Simulation summary

Crystal  Space group  Case  Functional  Remark  Result  experiment
Nb4Se3S5  -  atomically thin sheet  SevenNet-0 (machine-learned potential)  doubtful: the cell and its end members may not have kept one structure  mixing enthalpy ΔH_mix with respect to NbS2 and NbSe2 in the same 2D structure -3.705 meV per atom  -
monoclinic NbWS4  No. 8  -  r²SCAN+rVV10+SOC  doubtful: it includes the strain energy of another functional's geometry  enthalpy of formation -1.12 eV atom⁻¹  -
(110)-oriented zinc-blende GaAs surface  -  10.1 Å film  HSE06@PBE  -  E_vac − E_CBM 3.96 eV  electron affinity = 4.07 eV (single crystal, (110) face, photoelectric threshold minus gap)
alpha-TiO  C2/m  (100) surface, 12.3 Å film  r2SCAN  -  E_vac − EF 3.22 eV  TiO (phase not stated): work function = 4.7 eV (photoemission spectroscopy)